Simulation summary

We ran PET-OMAD-S (machine-learned potential) on TiO2-II in Pbcn (-0.5% biaxial strain in the (001) plane) and found that its ΔE vs. the undeformed cell is 0.571 meV atom⁻¹ and its average of the two in-plane principal stresses (tension taken as positive) is -1.794 GPa. We ran DFT-PBEsol on NaAgO2 in C2/m (+4.5% shear strain between [010] and [100]) and found that its ΔE vs. the undeformed cell is 1.347 meV atom⁻¹ and its tangential stress is 0.730 GPa. When TiAlSnLaO6 in F-43m, #216 (+2% axial strain in the [111] direction) is calculated with MACE-MPA-0+D3(BJ) (machine-learned potential), the ΔE vs. the undeformed cell is -3.024 meV atom⁻¹ and the uniaxial stress (+ tensile, − compressive) is 2.281 GPa. When Mg2TiSiO6 in R3 (+1% uniaxial strain along [0001]) is calculated with DFT (LDA), the ΔE vs. the undeformed cell is 0.863 meV atom⁻¹ and the uniaxial stress (+ tensile, − compressive) is 2.856 GPa. We ran DFT-PBE on WCrO6 in P4/mmm (-3% biaxial strain in the (001) plane) and found that its ΔE vs. the undeformed cell is 45.91 meV atom⁻¹ and its average of the two in-plane principal stresses (tension taken as positive) is -20.44 GPa. We ran DFT-PBEsol on Zr6Ba2BCl17 in I4/m, #87 (under biaxial strain of +2.4% in the (110) plane) and found that its ΔE vs. the undeformed cell is 3.321 meV atom⁻¹ and its average of the two in-plane principal stresses (tension taken as positive) is 1.088 GPa. When GeSi11 in Cm, #8 (+3.6% (001) biaxial strain, out-of-plane dimension fixed) is calculated with DFT-PBE (remark: doubtful), the ΔE vs. the undeformed cell is 32.75 meV atom⁻¹. We ran DFT-PBE on Cd8SSeTe6 in Pmm2, #25 (under biaxial strain of -0.5% in the (100) plane) and found that its ΔE vs. the undeformed cell is 0.418 meV atom⁻¹ and its average of the two in-plane principal stresses (tension taken as positive) is -0.329 GPa. We ran DFT-PBEsol on PbTiBa2O6 in Fm-3m, #225 (under biaxial strain of -1.2% in the (001) plane) and found that its ΔE vs. the undeformed cell is 4.215 meV atom⁻¹ and its average of the two in-plane principal stresses (tension taken as positive) is -3.816 GPa. We ran GFN1-xTB (tight binding) on Al2GaPAs2 in P3m1, #156 (under biaxial strain of -2.4% in the (0001) plane) and found that its ΔE vs. the undeformed cell is 11.70 meV atom⁻¹ and its average of the two in-plane principal stresses (tension taken as positive) is -3.681 GPa. We ran PET-OMat-S (machine-learned potential) on NbTa3Li2Ag2O12 in R3, #146 (under biaxial strain of +0.8% in the (0001) plane) and found that its ΔE vs. the undeformed cell is 0.908 meV atom⁻¹ and its average of the two in-plane principal stresses (tension taken as positive) is 1.516 GPa. When Ni2Co2GeSi3 in Pm, #6 (+1% axial strain in the [001] direction) is calculated with GFN1-xTB (tight binding), the ΔE vs. the undeformed cell is 0.371 meV atom⁻¹ and the uniaxial stress (+ tensile, − compressive) is 1.038 GPa. When Ru4Ge3C in R3, #146 (+1% axial strain in the [0001] direction) is calculated with revTPSS, the ΔE vs. the undeformed cell is 1.154 meV atom⁻¹ and the uniaxial stress (+ tensile, − compressive) is 2.809 GPa. We ran MACE-MPA-0 (machine-learned potential) on GeSi3O8 in C2 (+1.6% biaxial strain in the (001) plane, other dimensions held) and found that its ΔE vs. the undeformed cell is 1.429 meV atom⁻¹ and its average of the two in-plane principal stresses (tension taken as positive) is 0.892 GPa. We ran DFT-PBE on RbO4Cl in F-43m, #216 (+2.4% (001) biaxial strain, out-of-plane dimension fixed) and found that its ΔE vs. the undeformed cell is 1.226 meV atom⁻¹ and its average of the two in-plane principal stresses (tension taken as positive) is 0.536 GPa. We ran PET-OMAD-S (machine-learned potential) on AlB2P3 in P3m1, #156 (+0.5% axial strain in the [0001] direction) and found that its ΔE vs. the undeformed cell is 0.322 meV atom⁻¹ and its uniaxial stress (+ tensile, − compressive) is 1.388 GPa.